Computed values

Task: estimate the HSE result for the Ga_Al–Hf_Al pair in wurtzite AlN (charge 0, spin 1/2, about C1 symmetry, nucleus: Hf with 5 N at 2.02 to 2.94 Å, part of the defect and with the most spin) (remark: hardly checked against measurements for such a metal; the orbital term is left out, and may be large; the isotropic part lacks core polarization).
Answer: isotropic ¹⁷⁷Hf hyperfine coupling a 127 MHz and axial ¹⁷⁷Hf hyperfine coupling b (A∥ = a + 2b) 25.3 MHz

Q: What does r2SCAN on HSE06 geometries give for the Si_Hf–Ti_Hf pair in m-HfO₂ (charge +1, spin 1/2, about C1 symmetry, nucleus: Hf with 7 O at 2.05 to 2.23 Å, 3.71 Å from the atom with the most spin) (remark: a lower, rearranged state exists; the isotropic part lacks core polarization)?
A: The isotropic ¹⁷⁷Hf hyperfine coupling a is -9.22 MHz and the axial ¹⁷⁷Hf hyperfine coupling b (A∥ = a + 2b) is 0.31 MHz.

Task: estimate the HSE result for the Al_Hf–Sc_Hf pair in ordered Hf₀.₅Zr₀.₅O₂ (Pc) (polar orthorhombic phase, Hf and Zr in alternate (001) planes, charge -1, spin 1/2, about C1 symmetry, nucleus: Hf with 7 O at 2.03 to 2.31 Å, 4.81 Å from the atom with the most spin) (remark: this charge is never the stable one; the isotropic part lacks core polarization).
Answer: isotropic ¹⁷⁷Hf hyperfine coupling a 2.60 MHz and axial ¹⁷⁷Hf hyperfine coupling b (A∥ = a + 2b) 0.47 MHz

Task: estimate the DD-PBE0 on HSE06 geometries result for Al on Si's site next to Si on Hf's site in HfSiO4 (I41/amd) (charge -2, spin 1/2, about C1 symmetry, nucleus: Hf with 8 O at 2.07 to 2.25 Å, 3.15 Å from the atom with the most spin) (remark: the isotropic part lacks core polarization).
Answer: isotropic ¹⁷⁷Hf hyperfine coupling a 4.78 MHz and axial ¹⁷⁷Hf hyperfine coupling b (A∥ = a + 2b) 0.29 MHz

Q: What does DD-PBE0 on HSE06 geometries give for the Hf_Al–Hf_Al pair in α-Al₂O₃ (R3̄c) (charge +1, spin 1/2, about D3 symmetry, nucleus: Hf with 6 O at 2.01 to 2.15 Å, part of the defect and with the most spin, mean of 2 alike) (remark: hardly checked against measurements for such a metal; the orbital term is left out, and may be large; the isotropic part lacks core polarization)?
A: The isotropic ¹⁷⁷Hf hyperfine coupling a is 17.0 MHz and the axial ¹⁷⁷Hf hyperfine coupling b (A∥ = a + 2b) is 4.87 MHz.